First-principles data

At the harmonic transition-state theory on rev-vdW-DF2 level, Me-amd* + CH₃CH₂OH* → HMe-amd* + CH₃CH₂O* on the Ru(0001) surface (HMe-amd: N,N'-dimethylacetamidine, Me-amd: N,N'-dimethylacetamidinate) (remark: this method missed its lab check on barriers) shows a log10 k_fwd (s⁻¹ per site, unit coverages) at 200 °C of 10.2, a log10 k_fwd (s⁻¹ per site, unit coverages) at 300 °C of 10.4, a log10 k_fwd (s⁻¹ per site, unit coverages) at 400 °C of 10.6 and a log10 of the site-normalized backward rate constant in s⁻¹ at unit coverages, 300 °C of 8.9.

According to harmonic transition-state theory on RPBE//rev-vdW-DF2, the conversion of MoNI₂* and H* to MoNI* and HI* on the mixed Mo–N termination of β-Mo₂N(001) (remark: only an estimate, as no saddle converged) has a log10 k_fwd (s⁻¹ per site, unit coverages) at 200 °C of -7.1, a log10 k_fwd (s⁻¹ per site, unit coverages) at 300 °C of -3.7, a log10 k_fwd (s⁻¹ per site, unit coverages) at 400 °C of -1.2 and a log10 of the site-normalized backward rate constant in s⁻¹ at unit coverages, 300 °C of 8.5.

At the harmonic transition-state theory on RPBE//rev-vdW-DF2 level, the reaction Si(CH3)(OC(CF3)(CHC(CF3)(O)))* → hfac* + SiCH3* on Ir(111) (hfac: hexafluoroacetylacetonate) shows a log10 k_fwd (s⁻¹) at 200 °C of 10.2, a log10 k_fwd (s⁻¹) at 300 °C of 10.8, a log10 k_fwd (s⁻¹) at 400 °C of 11.2 and a log10 of the site-normalized backward rate constant in s⁻¹ at unit coverages, 300 °C of 10.9.

At the harmonic transition-state theory on r2SCAN+rVV10//rev-vdW-DF2 level, the surface reaction CO₂(a) → CO(a) + O(a) on Rh(111) at a pre-existing CO coverage of 9.9 nm⁻² (surface cell area 1.01 nm²) (remark: the same calculation in rev-vdW-DF2 missed its lab check on clean surfaces' barriers; the barrier may be too high, as the path starts above the reactants' lowest state; the slab's lower magnetic state isn't used) shows a log10 k_fwd (s⁻¹) at 200 °C of -2.6, a log10 k_fwd (s⁻¹) at 300 °C of -0.2, a log10 k_fwd (s⁻¹) at 400 °C of 1.5, a log10 of the site-normalized backward rate constant in s⁻¹ at unit coverages, 300 °C of 2.3 and a log10(reaction probability per collision from the gas) at 300 °C, site blocking by the layer ignored of -11.3.

According to harmonic transition-state theory on RPBE//rev-vdW-DF2, cyclo[CCCH₂CH₂CH(O)CH]_ad → CCH₂CH₂CH(O)CHC_ad on the (110) surface of W has a log10 k_fwd (s⁻¹) at 200 °C of 4.1, a log10 k_fwd (s⁻¹) at 300 °C of 5.7, a log10 k_fwd (s⁻¹) at 400 °C of 6.8 and a log10 k_b(300 °C) in s⁻¹, backward reaction of 2.7.

According to harmonic transition-state theory on r2SCAN+rVV10//rev-vdW-DF2, H abstraction from adsorbed cyclo[CH₂CH₂CH₂CH₂CH₂CH₂CH₂CH₂] giving adsorbed cyclo[CH₂CH₂CH₂CH₂CH₂CH₂CH₂CH] and adsorbed H on Al-terminated θ-CuAl₂(001) (remark: the same calculation in rev-vdW-DF2 missed its lab check on barriers) has a log10 k_fwd (s⁻¹) at 200 °C of -0.8, a log10 k_fwd (s⁻¹) at 300 °C of 1.5, a log10 k_fwd (s⁻¹) at 400 °C of 3.2, a log10 of the site-normalized backward rate constant in s⁻¹ at unit coverages, 300 °C of 4.9 and a log10 γ at 300 °C, γ = reaction probability per gas-surface collision of -10.5.

According to harmonic transition-state theory on r2SCAN+rVV10//rev-vdW-DF2, dissociation of adsorbed SiClI into adsorbed SiI and an adsorbed Cl atom on Si-terminated IrSi(011) (axes b < a < c) (remark: the same calculation in rev-vdW-DF2 missed its lab check on barriers) has a log10 k_fwd (s⁻¹) at 200 °C of 7.5, a log10 k_fwd (s⁻¹) at 300 °C of 8.4 and a log10 k_fwd (s⁻¹) at 400 °C of 9.0.

According to harmonic transition-state theory on rev-vdW-DF2, the reaction Pt(MeCp)(CH3)* → Pt(CH3)* + (MeCp)* on Si-terminated PtSi(011) (axes b < a < c) (remark: this method missed its lab check on barriers; the saddle has no imaginary mode on a rigid slab) has a log10 k_fwd (s⁻¹) at 200 °C of 11.6, a log10 k_fwd (s⁻¹) at 300 °C of 11.9, a log10 k_fwd (s⁻¹) at 400 °C of 12.1 and a log10 of the site-normalized backward rate constant in s⁻¹ at unit coverages, 300 °C of 8.2.